crystal  space group  case  functional  remark  result  experiment
pristine Cu(111)  -  reaction Ru(EtCp)2 → Ru(EtCp)* + EtCp* (Ru(EtCp)2 = bis(ethylcyclopentadienyl)ruthenium) at a full inhibitor layer of 1-hexyne (bound by BuCCH → C6H9* + ½ H2; 6.1 per nm²), slab cell with a surface area of 1.48 nm²  optB88-vdW//r2SCAN+rVV10  not checked against measurements; a structure isn't fully relaxed; a surface atom is drawn up, over an unknown barrier; from a constrained structure, not a true saddle; its electronic state is in doubt  transition-state energy (relative to the separated reactants) 5.08 eV; activation barrier (from the adsorbed state) 5.65 eV; shift of the transition-state energy by the inhibitor (inhibited less uninhibited surface, each at its best site) 5.31 eV  -
zinc-blende gallium monoarsenide  -  interstitial F atom, 1×10²⁰ cm⁻³ of defects in the -1 charge state, neglecting phonon-carrier scattering  PBEsol (partly with r2SCAN force constants) + T-matrix and Boltzmann transport  the same calculation in r2SCAN missed its lab check on dopants that give free carriers; the defect's scattering is probably a little low  lattice thermal conductivity at 200 K 30.4 W/(m K); lattice thermal conductivity at 400 K 16.8 W/(m K); lattice thermal conductivity at 600 K 11.6 W/(m K)  -
initially bare Pt(111), after adsorbing 7.5 H per nm²  -  0.80 nm² cell  r2SCAN+rVV10  from a provisional projection; r2SCAN+rVV10's magnetism here may be an artefact  mean H-Pt ICOHP (added H bonded to 1 Pt) -3.85 eV; mean H-Pt bond order ICOBI (added H bonded to 1 Pt) 0.64  -
amorphous Al2O3 with 7.2 OH per nm²  -  reaction O-H* + Mo(NMe2)4 → O-Mo(NMe2)3* + HNMe2 (Mo(NMe2)4 = tetrakis(dimethylamido)molybdenum) at a full inhibitor layer of bis(dimethylamino)dimethylsilane (bound by SiMe2(NMe2)2 + H* → SiC4H12N* + C2H7N; 1.8 per nm²), 1.11 nm² cell, gas at 10 Pa  transition-state theory on HSE06-D3(BJ)//r2SCAN+rVV10  not checked against measurements; from a constrained structure, not a true saddle; its electronic state is in doubt; one patch of a glass that a learned potential made; the slab has a lower form; with estimated vibrations  log10 of the net rate per site in s⁻¹, ignoring competing reactions (150 °C) -9.6; log10 of the net rate per site in s⁻¹, ignoring competing reactions (250 °C) -8.8; log10 of the net rate per site in s⁻¹, ignoring competing reactions (350 °C) -8.2  -
gas-phase reaction (CH3)3CNH2 → CH3C(CH2)CH3 + NH3  -  -  transition-state theory on ωB97M(2)//PBE0-D3(BJ) with Lindemann falloff  the same calculation in ωB97M-V missed its lab check on main-group rates  log10 of the rate constant in s⁻¹ (300 °C, in 100 Pa of N2) -13.2  -
oxidation of Si(GeH$_3$)(OH)$_2$–GeH$_3$ (SiGe model cluster) at the Si–Ge bond by CH3COOOH(aq)  -  microsolvated by 3 additional H2O, c(etchant) = 1 mol/L, oxidation in multiple steps  PBE0-D3(BJ)/SMD//B3LYP-D4  this method missed its lab check  Gibbs energy of the reactant complex relative to the separated reactants (25 °C) 12.7 kJ/mol; Gibbs energy of the first transition state relative to the separated reactants (Si-O forms and 2 H transfers, 25 °C) 67.8 kJ/mol; Gibbs energy of the intermediate relative to the separated reactants (adduct, 25 °C) 63.2 kJ/mol; Gibbs energy of the second transition state relative to the separated reactants (Ge-O forms, Si-Ge breaks and O-O breaks, 25 °C) 58.6 kJ/mol; Gibbs energy of the product complex relative to the separated reactants (25 °C) -440.9 kJ/mol  -
diamond cubic elemental silicon  Fd-3m, No. 227  Pt on a lattice site adjacent to an interstitial H atom, charge +1, Cs symmetry, local vibrational mode: the highest of 2, mainly a stretch of Pt-H  r²SCAN  the structure may be metastable in r2SCAN; may depend on the cell's size and k-points  share of the mode's kinetic energy (on the defect's H) 0.99; angle of the motion from a ⟨111⟩ direction (for the defect's H) 7 degrees  -
perovskite-phase SrTiO$_3$ with Ca occupying 4 of the Sr sites in 8 formula units  -  one quasi-random cell, (110) film at -2% biaxial strain, space group Pm, pseudocubic axes a ≤ b, single domain at 0 K and fixed strain  PBEsol  the same calculation in r2SCAN+rVV10 missed its lab check; the perovskite cell's tilts and polarity may come from its cation order; for one orientation of the dopants; the cell is polar, so this may be a frozen ferroelectric's response; omits the quantum motion that keeps real SrTiO3 non-polar  permittivity between fields of ±1 MV/cm (normal to the film) 116; polarization induced by 1 MV/cm (normal to the film, in the stiffer sense) 7.84 μC/cm²; energy density stored at 1 MV/cm (normal to the film, in the stiffer sense) 3.61 J/cm³  -
gaseous MeSO3H  -  name: methanesulfonic acid  B2GP-PLYP-D3(BJ)//ωB97X-D3(BJ)  -  vertical ionization energy 11.93 eV; adiabatic ionization energy 10.90 eV  -
gaseous Co(OMe)  -  name: methoxocobalt  binary-encounter-Bethe (BEB) theory on Hartree-Fock orbitals with an ωB97M-V threshold  not checked against measurements; its ionization threshold is unsure; Hartree-Fock's electronic state may differ from DFT's; a ground state's spin is unsure; spin-contaminated  electron-impact ionization rate coefficient (Maxwellian electrons, kT = 2 eV) 4.9e-16 m³/s; electron-impact ionization rate coefficient (Maxwellian electrons, kT = 3 eV) 2.7e-15 m³/s; electron-impact ionization rate coefficient (Maxwellian electrons, kT = 5 eV) 1.3e-14 m³/s; electron-impact ionization rate coefficient (Maxwellian electrons, kT = 10 eV) 5.7e-14 m³/s  -
amorphous Ga-Zn oxide (Ga:Zn = 1:5)  -  nearest metal to an H on metal at an O vacancy holding one H (charge +1)  r2SCAN ΔSCF  not checked against measurements; a learned potential made the glass; some sites include a lasting rearrangement of the glass  scatter (1σ) of the core-level Zn 2p binding-energy shift (over 4 sites where that is Zn) 0.30 eV  -
CaTiO$_3$ perovskite  -  (111) film at 0% biaxial strain, space group Pnma, pseudocubic axes a ≤ b ≤ c, single domain at 0 K and fixed strain  r2SCAN+rVV10 with PBEsol's Born charges and ε∞  this method missed its lab check; a very soft mode makes the permittivity uncertain normal to the film; functionals disagree over twofold along one direction; functionals disagree on whether it's polar; its symmetry isn't settled; r2SCAN+rVV10 overestimates undoped CaTiO3's permittivity  lowest principal static permittivity 254; middle principal static permittivity 890; highest principal static permittivity 7030  -
gas-phase bond fission of WF$_3$Cl yielding WF$_3$ + Cl  -  -  PBE0-D3(BJ)//ωB97X-D3(BJ)  not checked against measurements; a ground state's spin is unsure  bond dissociation energy at 0 K 3.71 eV  -
unsupported 5-cation-layer (101) slab cleaved from ferroelectric o-Hf$_{0.5}$Zr$_{0.5}$O$_2$ (Pca21)  -  adsorbate-free, polar along c, Hf and Zr ordered in alternate layers  r2SCAN+rVV10  not checked against measurements; it may have no barrier to the lower form; only metastable; the k-mesh can miss a band edge  ionisation energy (polarization's positive face) 5.61 eV; ionisation energy (polarization's negative face) 6.63 eV; electron affinity (polarization's positive face) 1.86 eV; electron affinity (polarization's negative face) 2.88 eV; computed band gap (counting any surface states) 3.75 eV  -
gaseous Ga(O)H  -  name: hydridooxogallium  ωB97M-V//ωB97X-D3(BJ)  -  Ga 4p share of the extra electron's orbital in the relaxed anion 32 %; Ga 4s share of the extra electron's orbital in the relaxed anion 24 %; O 2p share of the extra electron's orbital in the relaxed anion 23 %; H 1s share of the extra electron's orbital in the relaxed anion 13 %; share of the extra electron's orbital in the relaxed anion that lies outside the free atoms' occupied shells 8 %; root-mean-square radius of the extra electron's orbital in the relaxed anion 2.0 Å  -
gaseous Zn(allyl)Me  -  name: (allyl)(methyl)zinc  binary-encounter-Bethe (BEB) theory on Hartree-Fock orbitals with an ωB97M-V threshold  not checked against measurements  total electron-impact ionization cross section at 10 eV 0.359 Å²; total electron-impact ionization cross section at 12 eV 0.925 Å²; total electron-impact ionization cross section at 15 eV 2.26 Å²; total electron-impact ionization cross section at 20 eV 5.13 Å²; total electron-impact ionization cross section at 30 eV 9.27 Å²; total electron-impact ionization cross section at 50 eV 12.7 Å²  -
O vacancy in the near-interface region of crystalline monoclinic HfO$_2$(001) on amorphous SiO$_2$  -  site 5.9 Å inside monoclinic HfO$_2$, counted from interface 1, coordinated to 3 Hf  HSE06  one site in one model; this method missed its lab check  vertical level above valence band of monoclinic HfO2 (charge -1 to -2) 6.21 eV; relaxation energy after the vertical transition (charge -1 to -2) 0.65 eV; vertical level above valence band of monoclinic HfO2 (charge -2 to -1) 4.74 eV; relaxation energy after the vertical transition (charge -2 to -1) 0.82 eV; mass-weighted displacement ΔQ between the charge states (-1/-2) 4.5 amu^½ Å  -
indium gallium oxide (amorphous, 1 In per 2 Ga)  -  Ga atom (bonded to 4 O; 3.70 Å from the defect) at an O vacancy holding one H (charge +1; as H on metal; the missing O was bonded to 1 In and 2 Ga; nearest metals Ga at 1.9 Å, Ga at 2.0 Å, In at 2.3 Å, In at 3.3 Å and Ga at 3.5 Å)  HSE06 on r2SCAN geometries  such values missed their lab check; a learned potential made the glass  quadrupole coupling C_Q of ⁷¹Ga -14.6 MHz  -
β-gallium sesquioxide  C2/m, No. 12  Mg substitutional on Ga, most favourable atomic arrangement for each defect charge  DD-r2SCAN  not checked against measurements  transition level above valence band (0/-1) 1.56 eV; pressure coefficient of the transition level's height above the valence band (0/-1) -6 meV/GPa; pressure coefficient of the transition level's depth below the conduction band (0/-1) 51 meV/GPa  Ga2O3 (β, C2/m): defect level above the valence band = 1.1 eV (single crystal, for Mg, acceptor (0/-), level assumed equal to activation energy, resistivity activation energy)
GaMe3 adsorbed on a free monolayer of h-BN  -  coverage 0.74 per nm², intact  ωB97M-V//r2SCAN+rVV10  not checked against measurements  adsorption energy (negative if bound) -0.60 eV  -
water-induced Ge–Si bond scission in aqueous Ge(SiH$_3$)$_2$F-SiH$_3$ (a molecular model of SiGe)  -  associative reaction in pure water with 3 more waters included explicitly  ωB97M-V/C-PCM//B3LYP-D4  this method missed its lab check; no saddle was found, so a constrained structure stands in for it  Gibbs energy of the first transition state relative to the separated reactants (Ge-O forms, 25 °C) 37.3 kJ/mol  -
monoclinic hafnium(IV) oxide  P2$_1$/c, No. 14  Si substitutional on Hf adjacent to an O vacancy, charge -1, spin 1/2, on the O site with 3 Hf at a mean 2.08 Å, about C1 symmetry, nucleus: Hf with 6 O at 2.02 to 2.27 Å and 1 Si at 2.75 Å, 2.75 Å from the atom with the most spin  PBEsol on HSE06 geometries  the isotropic part lacks core polarization  isotropic ¹⁷⁷Hf hyperfine coupling a 36.8 MHz; axial ¹⁷⁷Hf hyperfine coupling b (A∥ = a + 2b) 7.96 MHz  -
H interstitial in amorphous In-Ga-O (In:Ga = 1:1)  -  number of atoms: 180, sample index: 3, Fermi level: CBM, reference: ½H$_2$  r²SCAN  a learned potential made the glass; not checked against measurements  formation energy at the most stable site (charge +1) -1.29 eV; formation energy at the most stable site (charge -1, counting only the hydride at -1) 1.15 eV  -
uncovered (111) face of CoSi$_2$ with a terminal silicon–cobalt–silicon trilayer  -  C atom (bonded to 3 H and N; one of 6 alike) of intact adsorbed HfCp(NMe2)3, coverage = 0.91/nm2  r2SCAN on r2SCAN+rVV10 geometries  -  Bader charge of C (ground state) 0.27 e; Bader charge of C (with the core hole, counting its charge) -0.83 e; adsorbate's gain of Bader electrons with the core hole (which overstates the charge transfer) 0.55; range of the initial-state C 1s shifts over the like atoms (highest less lowest) 0.11 eV  -